First-principles data

Within DFT (PBEsol), wurtzite Al₀.₆₇Sc₀.₃₃N with substitutional Zn on 18.8% of cations, charge-compensated by N vacancies on 6.25% of the N sublattice (relaxed lattice parameters and positions (zero stress), one Al₂₃Sc₁₆Zn₉N₄₅ SQS, no configurational averaging) is found to have a static permittivity perpendicular to c (at fixed strain) of 10.24 and a static permittivity along c (at fixed strain) of 15.73.
Within DFT-LDA, wurtzite-structure AlN containing 16.7 at.% magnesium and 8.33 at.% tantalum relative to total cations ((0001) film, +1% epitaxial strain, one Al₃₆Mg₈Ta₄N₄₈ SQS supercell) (remark: not checked against measurements) is found to have a static permittivity perpendicular to c (at fixed strain) of 9.01 and a static permittivity along c (at fixed strain) of 11.32.
wz-AlN with a cation-site B concentration of 8.33% ((0001) film, -1% epitaxial strain, one Al₄₄B₄N₄₈ SQS supercell) was studied in DFT-LDA (remark: not checked against measurements), where its static permittivity perpendicular to c (at fixed strain) equals 8.18 and its static permittivity along c (at fixed strain) equals 9.72.
Within DFT (PBEsol), wurtzite-structure Al₀.₆₇Sc₀.₃₃N containing 8.33 at.% magnesium and 8.33 at.% silicon relative to total cations (relaxed lattice parameters and positions (zero stress), one Al₂₄Sc₁₆Si₄Mg₄N₄₈ SQS, no configurational averaging) is found to have a static permittivity perpendicular to c (at fixed strain) of 10.18 and a static permittivity along c (at fixed strain) of 14.51.
the wurtzite polymorph of Al₀.₆₇Sc₀.₃₃N with As substituting for 4.17 of every 100 anions (relaxed lattice parameters and positions (zero stress), one Al₃₂Sc₁₆N₄₆As₂ SQS, no configurational averaging) was studied in HSE06 hybrid DFT, where its static permittivity perpendicular to c (at fixed strain) equals 9.81 and its static permittivity along c (at fixed strain) equals 12.61.
Within DFT (PBEsol), wurtzite-structure AlN containing 4.17 at.% calcium and 4.17 at.% silicon relative to total cations (relaxed lattice parameters and positions (zero stress), one Al₄₄Ca₂Si₂N₄₈ SQS, no configurational averaging) is found to have a static permittivity perpendicular to c (at fixed strain) of 8.53 and a static permittivity along c (at fixed strain) of 10.12.
Within r2SCAN meta-GGA, Ge-doped wurtzite AlN with Ge on 12.5% of cation sites and charge-compensating vacancies on 4.17% of cation sites (relaxed lattice parameters and positions (zero stress), one Al₄₀Ge₆N₄₈ SQS, no configurational averaging) is found to have a static permittivity perpendicular to c (at fixed strain) of 8.15 and a static permittivity along c (at fixed strain) of 9.68.
Within r2SCAN meta-GGA, wurtzite AlN with Si on 8.33% of the cation sites and C on 8.33% of the anion sites (stress-free, one quasi-random Al44Si4C4N44 cell) is found to have a static permittivity perpendicular to c (at fixed strain) of 8.10 and a static permittivity along c (at fixed strain) of 9.67.
Si-doped wurtzite AlN with Si on 6.25% of cation sites and charge-compensating vacancies on 2.08% of cation sites ((0001) film, -1% epitaxial strain, one Al₄₄Si₃N₄₈ SQS supercell) was studied in DFT (PBEsol) (remark: not checked against measurements), where its static permittivity perpendicular to c (at fixed strain) equals 8.30 and its static permittivity along c (at fixed strain) equals 9.79.
wurtzite Al0.67Sc0.33N with Hf on 12.5% of the cation sites and compensating vacancies on 4.17% of the cation sites (stress-free, one quasi-random Al24Sc16Hf6N48 cell) was studied in r2SCAN meta-GGA, where its static permittivity perpendicular to c (at fixed strain) equals 10.20 and its static permittivity along c (at fixed strain) equals 18.99.
Within DFT-LDA, wurtzite AlN with 16.7% La on the cation sublattice, the La atoms filling neighboring basal planes in turn (fully relaxed Al₄₀La₈N₄₈ supercell) is found to have a static permittivity perpendicular to c (at fixed strain) of 12.79 and a static permittivity along c (at fixed strain) of 13.09.
Within r2SCAN meta-GGA, wz-AlN with a cation-site B concentration of 16.7% ((0001) film, -1% epitaxial strain, one Al₄₀B₈N₄₈ SQS supercell) (remark: not checked against measurements) is found to have a static permittivity perpendicular to c (at fixed strain) of 8.37 and a static permittivity along c (at fixed strain) of 10.40.